Simulation summary

1. Cu6TaVSe8 (P-4m2, #115), (001)-plane biaxial strain: -1%: PBEsol average electron effective mass 1.27 m_0
2. TaNb2VO10 (Pm), +1% uniaxial strain along [010]: r2SCAN average electron effective mass 2.23 m_0